DFT results

Al–Cl bond-breaking step Al[MeC(NMe)2]Cl2* → Al[MeC(NMe)2]Cl* + Cl* on CoAl(110) (mixed Al/Co termination), Me-amd: N,N'-dimethylacetamidinate | harmonic transition-state theory on optB88-vdW//rev-vdW-DF2 (remark: the same calculation in rev-vdW-DF2 missed its lab check on barriers; close to its periodic image, so may depend on the cell's size) | log₁₀ of the forward rate constant k_f (s⁻¹) at 200 °C 10.2 | log₁₀ of the forward rate constant k_f (s⁻¹) at 300 °C 10.6 | log₁₀ of the forward rate constant k_f (s⁻¹) at 400 °C 10.9 | log10 of the reverse reaction rate per site in s⁻¹ at unit coverages and 300 °C 7.1 | log₁₀ of the surface reaction probability per collision from the gas phase at 300 °C 0.0
the reaction Ti(N(CH3)2)2* → Ti(CH3NCH2)(N(CH3)2)* + H* on Si/Ti-terminated C54-TiSi2(131) (axes a < b < c) | harmonic transition-state theory on RPBE//rev-vdW-DF2 | log₁₀ of the forward rate constant k_f (s⁻¹) at 200 °C 6.2 | log₁₀ of the forward rate constant k_f (s⁻¹) at 300 °C 7.2 | log₁₀ of the forward rate constant k_f (s⁻¹) at 400 °C 7.9 | log10 of the reverse reaction rate per site in s⁻¹ at unit coverages and 300 °C 7.9